Simulation summary

Task: estimate the PBEsol on HSE06 bands + spin-orbit coupling result for Al2PAs (P-4m2) (-1.2% uniaxial strain along [001]) (remark: doubtful).
Answer: average μ_e perpendicular to the stress direction at room temperature 575.8 cm²/(V s) and longitudinal hole mobility μ_h (along the stress, T = 300 K) 162.3 cm²/(V s)

Q: What does PBEsol on HSE06 bands + spin-orbit coupling give for tetragonal InSc2YN4 (#139) (+1% uniaxial strain along [110]) (remark: doubtful)?
A: The average μ_e perpendicular to the stress direction at room temperature is 176.1 cm²/(V s).